DFT results

Within r²SCAN on r²SCAN+rVV10 geometries, intact adsorbed ZrCl4 on clean (0001) surface of β-Si3N4 (surface coverage 0.67 nm⁻²) (remark: the surface is metastable, as it has a lower form) is found to have a ΔE_vac (adsorbate-covered minus adsorbate-free surface) of 0.16 eV.

Within r²SCAN on r²SCAN+rVV10 geometries, reacted O2 (inserted into a surface Si-Si bond) on (OH + H)/Si0.5Ge0.5(100) (Si–OH and Ge–H on each dimer, alternate sides of the row) (surface coverage 0.82 nm⁻²) (remark: one random arrangement of the alloy; other products may be lower) is found to have a ΔE_vac (adsorbate-covered minus adsorbate-free surface) of 0.09 eV.

Within r²SCAN on r²SCAN+rVV10 geometries, intact adsorbed InMe3 on α-cristobalite SiO2 (101) with silanol number αOH = 4.9 nm⁻² (single silanols) (surface coverage 0.61 nm⁻²) is found to have a ΔE_vac (adsorbate-covered minus adsorbate-free surface) of -0.10 eV.

Within r²SCAN on r²SCAN+rVV10 geometries, reacted F2 (split into 2 × F (on Hf)) on hydroxylated monoclinic HfO2(-111), with 2.3 terminal OH and 2.3 bridging OH per nm² (coverage 0.76 per nm²) (remark: other products may be lower) is found to have a ΔE_vac (adsorbate-covered minus adsorbate-free surface) of 0.27 eV.

Intact adsorbed RuO4 on hydroxylated monoclinic ZrO2 (-111) facet with 4.5 μ-OH groups per nm² (surface coverage 0.75 nm⁻²) was studied in r²SCAN on r²SCAN+rVV10 geometries (remark: a bond of the surface opens), where its ΔE_vac (adsorbate-covered minus adsorbate-free surface) equals 0.45 eV.

Intact adsorbed Hf(OiPr)4 on hydroxylated α-Al2O3(0001) termination with 15.3 μ-OH/nm² (surface coverage 0.73 nm⁻²) was studied in r²SCAN on r²SCAN+rVV10 geometries, where its ΔE_vac (adsorbate-covered minus adsorbate-free surface) equals -0.16 eV.

Reacted CO (turned into CHO2 (with OH from the slab, on In and Zn)) on amorphous InGaZnO4 surface at a coverage of 6.9 OH per nm² (surface coverage 0.86 nm⁻²) was studied in r²SCAN on r²SCAN+rVV10 geometries (remark: one small patch, and a learned potential made the glass; the surface is metastable, as it has a lower form; other products may be lower), where its ΔE_vac (adsorbate-covered minus adsorbate-free surface) equals -0.11 eV.

Intact adsorbed MeSH on clean (100) surface of silicon with p(2×2) ordering of buckled dimers (surface coverage 0.85 nm⁻²) was studied in r²SCAN on r²SCAN+rVV10 geometries (remark: at best metastable, as a reacted form is lower), where its ΔE_vac (adsorbate-covered minus adsorbate-free surface) equals -0.68 eV.